{"formula": "MoP (molybdenum phosphide)", "sg": "P-6m2", "case": "N trapped at a vacancy of Mo, N adjacent to 3 P and 1 Mo", "xc": "r2SCAN", "lowest of the three local vibrational mode energies of N (host atoms fixed) [meV]": 61, "ħω_2 of N in the frozen host (ω1 ≤ ω2 ≤ ω3) [meV]": 70, "highest vibrational mode energy ħω of N (host atoms fixed) [meV]": 70}
{"formula": "NbAl3 (niobium trialuminide)", "sg": "I4/mmm", "case": "N_i migration, at the highest-energy saddle point for 3D diffusion, N coordinated by 3 Al and 1 Nb", "xc": "r2SCAN", "ħω of N (softer of two modes perpendicular to the path, fixed host) [meV]": 47, "higher N vibrational frequency ħω normal to the jump path in a rigid host lattice [meV]": 95}
{"formula": "WSi2 (tungsten disilicide)", "sg": "I4/mmm", "case": "N trapped at a vacancy of W, nearest neighbors of N: 4 Si", "xc": "r2SCAN", "lowest of the three local vibrational mode energies of N (host atoms fixed) [meV]": 56, "ħω_2 of N in the frozen host (ω1 ≤ ω2 ≤ ω3) [meV]": 60, "highest vibrational mode energy ħω of N (host atoms fixed) [meV]": 86}